Simulation summary

- NbO2 in Fmm2: HSE06+D3(BJ) computed VBM–CBM gap 0.00 eV; vs measured: NbO2 (I41/a): band gap 0.88 eV
- BiSbSe2Te in R-3m: PET-OMat-S+D3(BJ) (machine-learned potential) volume 29.2 A^3/atom
- Al3NiS6 in R-3: PET-OMat-S (machine-learned potential) formation energy -0.78 eV per atom
- Ti6TaAl5 in Cmmm: EAM (force field) (remark: without LO-TO splitting) highest Γ-point phonon frequency 275 1/cm
- Ca6SnSiO2 in P4/mmm, +2.4% biaxial strain in the (110) plane, other dimensions held: r2SCAN meta-GGA (remark: doubtful: the gap is so narrow that the bands may be crossed or inverted) computed VBM–CBM gap 0.07 eV
- SrHg2Ga2 in P4/nmm, +1% biaxial strain in the (110) plane: r2SCAN meta-GGA (110) out-of-plane strain -0.755 %
- LaCoPb in P4/nmm: r2SCAN meta-GGA electronic density of states near the Fermi level (within about 0.2 eV) 0.402 states/eV per atom, spin polarisation in the vicinity of the Fermi level -27.14 %, highest spin magnetic moment among all atomic sites 1.857 μ_B
- HfRhCoGa in F-43m: AM05 total magnetic moment per atom 0.20 Bohr magnetons per atom
- Au8InSn2 in C2/m: DFT (PBEsol) minimum optical phonon frequency ω_min at the Γ point (imaginary modes negative) 30.47 1/cm
- Mn2BiSb3 in Fmm2, on the lattice of Ti2BiSb3: DFT (PBEsol) total magnetic moment per atom 1.00 Bohr magnetons per atom
- GaAl3BP5 in R3m, (10-10) biaxial strain, ε = -1%: PET-MAD-S 1.6 (machine-learned potential) strain energy per atom 2.103 meV/atom, ⟨σ∥⟩ (tension positive) -1.892 GPa
- Na2AgF3 in P-3m1: HSE06 hybrid DFT computed VBM–CBM gap 3.75 eV